Calculated properties

r2SCAN run on Co5AlCu (I4mm) finished: density of states within about 0.2 eV of the Fermi energy = 0.603 states/eV per atom, spin polarization near E_F = -54.89 %, maximum atom-resolved spin moment = 1.907 Bohr magnetons
WC run on tetragonal ScHfPb (P4/nmm, tetragonal) finished: density of states within about 0.2 eV of the Fermi energy = 0.647 states/eV per atom
rMS-RPBEl run on tetragonal MgLa3Ce3Sn (P-4m2, tetragonal) finished: density of states within about 0.2 eV of the Fermi energy = 1.914 states/eV per atom, spin polarization near E_F = 38.16 %, maximum atom-resolved spin moment = 1.070 Bohr magnetons
PBEsol run on tetragonal Fe2PtNi3 (P4/mmm, tetragonal), (001)-plane biaxial strain: -2.4%, cell clamped out of plane finished: density of states within about 0.2 eV of the Fermi energy = 1.019 states/eV per atom, spin polarization near E_F = -38.00 %, maximum atom-resolved spin moment = 2.564 Bohr magnetons, strain energy = 22.84 meV per atom, average of the two in-plane principal stresses (tension taken as positive) = -14.04 GPa
PBEsol run on HgSnSe (P21/m), on the lattice of HgGeSe finished: density of states within about 0.2 eV of the Fermi energy = 0.239 states/eV per atom
r2SCAN+rVV10 run on 1T-SiTe2, -1.5% [11-20] uniaxial strain finished: density of states within about 0.2 eV of the Fermi energy = 0.393 states/eV per atom, mean Fermi speed = 5.302 10⁵ m/s
WC run on tetragonal Pt6AgAu (P4/mmm, tetragonal), (001) plane strained biaxially by +1.5% finished: density of states within about 0.2 eV of the Fermi energy = 0.934 states/eV per atom
r2SCAN run on 1T-TiTe2 (P-3m1), -3% biaxial strain in the (11-20) plane finished: density of states within about 0.2 eV of the Fermi energy = 0.411 states/eV per atom, mean Fermi speed = 4.317 10⁵ m/s
BEEF-vdW run on FePdS2 (P-6m2) finished: density of states within about 0.2 eV of the Fermi energy = 0.742 states/eV per atom, mean Fermi speed = 2.773 10⁵ m/s, spin polarization near E_F = 2.34 %, maximum atom-resolved spin moment = 2.009 Bohr magnetons
r2SCAN+rVV10 run on hexagonal PdSe (P6_3/mmc, hexagonal) finished: density of states within about 0.2 eV of the Fermi energy = 0.486 states/eV per atom, relative total energy (R-3m phase taken as zero) = -72.66 meV per atom
OFR2 run on NiMo2Si2 (C2/m) finished: density of states within about 0.2 eV of the Fermi energy = 0.474 states/eV per atom
r2SCAN run on monoclinic FePt3Pd3 (Cm, monoclinic), same cell size and shape as FeCo3Pd3 finished: density of states within about 0.2 eV of the Fermi energy = 0.879 states/eV per atom, spin polarization near E_F = -13.77 %, maximum atom-resolved spin moment = 3.247 Bohr magnetons
LDA run on tetragonal TiAu4 (I4/m, tetragonal), (001)-plane biaxial strain: +2%, cell clamped out of plane (remark: doubtful: the average over energy may be far from the value at the Fermi level itself, and can even change the other way) finished: density of states within about 0.2 eV of the Fermi energy = 0.686 states/eV per atom
HSE06 run on orthorhombic Sc2PSe (Pmmn, orthorhombic), (001) plane strained biaxially by -0.75% finished: density of states within about 0.2 eV of the Fermi energy = 0.246 states/eV per atom, strain energy = 1.416 meV per atom, average of the two in-plane principal stresses (tension taken as positive) = -1.607 GPa
r2SCAN run on orthorhombic CsCoS2 (Immm, orthorhombic), (100) plane strained biaxially by -0.75% finished: density of states within about 0.2 eV of the Fermi energy = 0.406 states/eV per atom, spin polarization near E_F = 57.26 %, maximum atom-resolved spin moment = 2.460 Bohr magnetons, strain energy = 0.297 meV per atom, average of the two in-plane principal stresses (tension taken as positive) = -0.216 GPa
r2SCAN run on Mg4Rh2PtAu (R-3m), -0.5% biaxial strain in the (0001) plane finished: density of states within about 0.2 eV of the Fermi energy = 0.153 states/eV per atom, strain energy = 0.695 meV per atom, average of the two in-plane principal stresses (tension taken as positive) = -1.393 GPa